Calculated properties

Compound & Case & Functional & Remark & Result \\
\hline
(60-61) twin grain boundary in WC-structure TaN & - & DFT (r2SCAN) & not checked against measurements; a lower structure may exist & Griffith work of fracture to the crystal's plain, relaxed surfaces 4.47 J m⁻² \\
an extra V atom in amorphous W36Si14N50 & relaxed from the largest voids, mean over sites & DFT (r2SCAN) & a learned potential made the glass & Bader partial charge of vanadium at the transition state of the lowest-activation-energy hop 1.44 e; V Bader volume in the transition state for the lowest-barrier migration hop 11.1 Å^3; V magnetic moment at the saddle point of the easiest hop 1.60 Bohr magnetons; distance from V to its nearest atom at the easiest hop's saddle 1.96 Å \\
(101) face of alpha-cristobalite SiO$_{2}$ carrying 4.9 hydroxyls per square nanometre as single silanols & C atom (in C9H17N2O3Zr; bonded to H, 2 C and Zr; one of 5 alike) of the adsorbed product of the step O-Zr(C5H5)(NMe2)2* + O3 → O-Zr(C5H5)(NMe2)(NMeCH2-OOOH)* (earlier: ZrCp(NMe2)3 binds at O-H and loses NMe2 as HNMe2), surface concentration Γ = 0.61 nm⁻² & r2SCAN+rVV10 & the product may have lower forms & shortest C-C bond distance 1.41 Å; C-C bond length (max) 1.42 Å; z − z(top heavy atom of the adsorbate-free surface) 2.7 Å \\
clean Pt(111) surface & surface Pt atom (bonded to 9 Pt, and to Si of the adsorbate; 0.1 Å above the adsorbate-free surface's top heavy atom) beside reacted SiH4 (split into SiH (on Pt) and 3 × H (on Pt)), surface concentration Γ = 0.94 nm⁻² & RPBE ΔSCF on r2SCAN+rVV10 geometries & its lab check passed, but had no case like this; other products may be lower & Pt 4f7/2 core-level binding energy relative to E$_{F}$ (calibrated against one experimental peak) 71.42 eV; Pt 4f7/2 binding energy shift relative to the substrate peak 0.36 eV \\
bare In0.5Ga0.5As(110) & N atom (bonded to 2 H and C, and to Ga of the surface) of intact adsorbed aniline, coverage 0.69 per nm² & PBEsol ΔSCF on r2SCAN+rVV10 geometries & its lab check passed, but had no case like this; the alloy is an ordered stand-in & N 1s core ionization energy (relative to the vacuum level of the surface with no adsorbate, calibrated using one experimental peak) 405.21 eV \\
wurtzite ZnO, clean (10-10) surface & ordered monolayer of the amine C8H19N (R-NH2 → RNH2*, R = octyl), surface density 4.47 molecules per nm², 3 in each cell & rev-vdW-DF2 & not checked against measurements & reaction energy per molecule relative to the uncoated surface and gas-phase molecules (negative = favorable) -1.87 eV; areal reaction energy ΔE/A (uncoated surface and gas as reference, ΔE < 0 favorable) -8.4 eV/nm² \\
reaction Ni(acac)2* → Ni(acac)* + acac* on Al/Ni-terminated NiAl(110) precovered with 4.9 C2H5 per nm² & 1.64 nm² cell, acac: acetylacetonate & rev-vdW-DF2 & this method missed its lab check on clean surfaces' barriers; the layer rearranges into a higher form than its reference, and a lower one may exist; getting through the layer probably has a higher barrier; DFT didn't follow the whole path & E$_{a}$ from the adsorbed reactant 0.37 eV; apparent activation energy relative to the gas-phase reactant -0.38 eV \\
4H-silicon carbide & O-Sc pair (O$_{C}$–Sc$_{Si}$), most favourable atomic arrangement for each defect charge & DD-r2SCAN & not checked against measurements & lowest eigenvalue of the elastic dipole tensor in charge state +1, with the Fermi level at the VBM (positive for lattice expansion) 0.1 eV; intermediate principal value of the elastic dipole tensor (positive = expansive) for charge state +1, Fermi level at the VBM 10.1 eV; largest principal value of the elastic dipole tensor in charge state +1 with the Fermi level at the VBM (positive for lattice expansion) 16.9 eV \\
Pca2₁ HfO$_{2}$ with 6.25% Al on cation sites and 3.12% H on anion sites & zero stress, single Hf$_{30}$Al$_{2}$O$_{62}$H$_{2}$ SQS, homogeneous polarization switching via Pbcm, O ions crossing the cation planes & DFT-LDA & the same calculation in r2SCAN+rVV10 missed its lab check; real films switch at far lower fields & forward-switching intrinsic E$_{c}$, from the steepest gradient of the energy–polarization path 17.9 MV/cm; intrinsic coercive field for backward switching, from the steepest slope of the energy path 14.8 MV/cm \\
half-monolayer (2×1) phase of O in triply coordinated sites on W(110) & Hf atom (in Cl3Hf; bonded to 3 Cl, and to 2 O and W of the surface) of the adsorbed product of the step HfCl4 → HfCl3* + Cl*, surface concentration Γ = 0.88 nm⁻² & r2SCAN on r2SCAN+rVV10 geometries & the product may have lower forms & ground-state Bader charge of Hf 2.33 e; net Bader charge of the core-ionized hafnium atom, core-hole charge included 2.17 e; Bader electrons gained by the adsorbate upon core-hole creation (overestimates the charge transfer) 1.01 \\
rutile SnO$_{2}$(110), initially clean, with 4.7 adsorbed H per nm² & reaction H(g) → H(surface), surface area of 1.29 nm² per cell & HSE06//r2SCAN+rVV10 & not checked against measurements; a rebuilt layer, which a real surface needn't reach; electrons probably enter the slab's conduction band, so it's sensitive to the cell and method; its electronic state is in doubt; sensitive to the slab's thickness & average reaction energy from zero to this coverage -3.09 eV \\
gaseous Co(iPr-amd) & name: (N,N'-diisopropylacetamidinato)cobalt & binary-encounter-Bethe (BEB) theory on Hartree-Fock orbitals with an ωB97M-V threshold & not checked against measurements; Hartree-Fock's electronic state differs from DFT's, so it's rougher & total electron-impact ionization cross section at 8 eV 0.809 Å²; total electron-impact ionization cross section at 10 eV 1.73 Å²; total electron-impact ionization cross section at 12 eV 2.63 Å²; total electron-impact ionization cross section at 15 eV 4.78 Å² \\